Q: What does HSE06 give for Pt incorporated on the Cu sublattice (PtCu) in tetragonal Rh-Cu-Zn-Ga compound Rh4CuZnGa2 (P4/mmm) (1 of 4 replaced)?
A: The density of states within about 0.4 eV of the Fermi level is 0.390 states/eV per atom.

Task: estimate the optB88-vdW result for MgYCu4 (F-43m).
Answer: density of states within about 0.4 eV of the Fermi level 0.448 states/eV per atom

Task: estimate the r2SCAN result for Zr incorporated on the Y sublattice (ZrY) in tetragonal La-Y-Pd compound LaYPd6 (P4/mmm) (1 of 4 replaced).
Answer: density of states within about 0.4 eV of the Fermi level 0.287 states/eV per atom

Task: estimate the HSE06 result for a neutral Ta-on-Mo antisite defect (TaMo) (next to 8 Mo) in cubic Ta-Mo compound Ta3Mo5 (Im-3m) (32-atom supercell).
Answer: density of states within about 0.4 eV of the Fermi level 0.506 states/eV per atom

Q: What does r2SCAN give for a neutral Pd-on-Sc antisite defect (PdSc) in trigonal Sc-Rh-Pd-Ga compound Sc3Rh2PdGa3 (P31m) (27-atom supercell)?
A: The density of states within about 0.4 eV of the Fermi level is 0.554 states/eV per atom.

Q: What does r2SCAN give for cubic Zr-Rh compound ZrRh26 (Fm-3m)?
A: The density of states within about 0.4 eV of the Fermi level is 1.274 states/eV per atom.

Q: What does PBEsol give for a neutral Hf vacancy (site 4 of 4) in Hf8Al4CN3 (P-3m1) (48-atom cell)?
A: The density of states within about 0.4 eV of the Fermi level is 0.349 states/eV per atom.

Task: estimate the r2SCAN+SOC result for a neutral missing Na atom (VNa) (site 1 of 2) in orthorhombic sodium palladium silicide (NaPd3Si2) (Imm2) (36-atom supercell).
Answer: density of states within about 0.4 eV of the Fermi level 0.231 states/eV per atom

Task: estimate the PBEsol result for trigonal Y-Zr-Al compound YZr3Al8 (P3m1).
Answer: density of states within about 0.4 eV of the Fermi level 0.424 states/eV per atom

Task: estimate the HSE06 result for tetragonal Mo-Pt-In compound MoPt12In3 (P4/mmm).
Answer: density of states within about 0.4 eV of the Fermi level 0.461 states/eV per atom

Task: estimate the PBEsol result for a neutral Ni-on-Al antisite defect (NiAl) (12-fold site) in trigonal Ti-Ni-Al compound TiNiAl2 (P3m1) (36-atom supercell).
Answer: density of states within about 0.4 eV of the Fermi level 0.681 states/eV per atom

Q: What does PBEsol+SOC give for tetragonal uranium molybdenum tungsten nitride (U2MoWN8) (I4/mmm)?
A: The density of states within about 0.4 eV of the Fermi level is 0.538 states/eV per atom.

Task: estimate the LDA result for a neutral missing Ca atom (VCa) in trigonal barium calcium copper silicide (BaCaCu2Si2) (P-3m1) (24-atom supercell) (remark: doubtful: the average over energy may be far from the value at the Fermi level itself, and can even change the other way).
Answer: density of states within about 0.4 eV of the Fermi level 0.658 states/eV per atom

Task: estimate the r2SCAN+SOC result for Sn incorporated on the Ti sublattice (SnTi) (14-fold site) in tetragonal titanium indium nitride (Ti6In2N) (P4/mmm) (8.33% Sn doping).
Answer: density of states within about 0.4 eV of the Fermi level 1.081 states/eV per atom

Q: What does rVV10 give for a neutral missing Mo atom (VMo) in hexagonal zirconium tungsten molybdenum sulfide (ZrWMo2S8) (P-6m2) (36-atom supercell)?
A: The density of states within about 0.4 eV of the Fermi level is 0.195 states/eV per atom.

Task: estimate the HSEsol result for As substituting for S (site 6 of 6) in TaSn4S6Se4 (P3m1) (1 in 18).
Answer: density of states within about 0.4 eV of the Fermi level 0.224 states/eV per atom

Task: estimate the HSE06 result for a neutral missing Ga atom (VGa) (5-fold site) in tetragonal La-Rh-Ga compound LaRhGa6 (P4/mmm) (32-atom supercell).
Answer: density of states within about 0.4 eV of the Fermi level 0.296 states/eV per atom

Task: estimate the HSE06 result for Hg incorporated on the Ga sublattice (HgGa) (9-fold site) in hexagonal Y-Pd-Ga compound YPd6Ga4 (P-6m2) (1 of 12 replaced).
Answer: density of states within about 0.4 eV of the Fermi level 0.334 states/eV per atom

Task: estimate the rev-vdW-DF2 result for trigonal niobium tungsten molybdenum sulfide (NbWMoS6) (P3m1).
Answer: density of states within about 0.4 eV of the Fermi level 0.258 states/eV per atom

Q: What does optPBE-vdW give for Al substituting for Sn in Ti3Sn (Pm-3m) (1 in 8)?
A: The density of states within about 0.4 eV of the Fermi level is 1.499 states/eV per atom.

Task: estimate the MS-B86bl result for tetragonal barium indium antimonide (BaIn2Sb) (P4mm).
Answer: density of states within about 0.4 eV of the Fermi level 0.290 states/eV per atom

Task: estimate the HSE06 result for rhombohedral Ca-Au-Al compound CaAu3Al7 (R-3c).
Answer: density of states within about 0.4 eV of the Fermi level 0.304 states/eV per atom

Q: What does MS-PBEl give for Ta2WSe4Te2 (P3m1)?
A: The density of states within about 0.4 eV of the Fermi level is 0.569 states/eV per atom.

Task: estimate the MS-B86bl result for Rh incorporated on the Nb sublattice (RhNb) in 2H-NbS2 (1 of 8 replaced).
Answer: density of states within about 0.4 eV of the Fermi level 0.419 states/eV per atom